[r²SCAN+rVV10] wurtzite GaN co-doped with Ca (16.7% of cation sites) and Hf (16.7% of cation sites), (0001) film at -2% biaxial strain, one quasi-random Ga32Ca8Hf8N48 cell (remark: not checked against measurements): thickness-extensional coupling factor squared, k_t² = 2.6 %
[r²SCAN+rVV10] wurtzite-type ZnO containing 4.17 at.% substitutional selenium on an anion basis, stress-free, Zn48O46Se2 cell (remark: not checked against measurements): thickness-extensional coupling factor squared, k_t² = 7.9 %
[DFT (PBEsol)] wurtzite-structure ZnO with 66.7% of its cation sites occupied by Mg, (0001) film at -2% biaxial strain, one quasi-random Mg32Zn16O48 cell (remark: not checked against measurements): thickness-extensional coupling factor squared, k_t² = 10.5 %
[DFT (PBEsol)] wurtzite AlN with Zn on 8.33% of the cation sites and Hf on 8.33% of the cation sites, (0001) film at -2% biaxial strain, one quasi-random Al40Zn4Hf4N48 cell (remark: the same calculation in r2SCAN+rVV10 missed its lab check): thickness-extensional coupling factor squared, k_t² = 5.8 %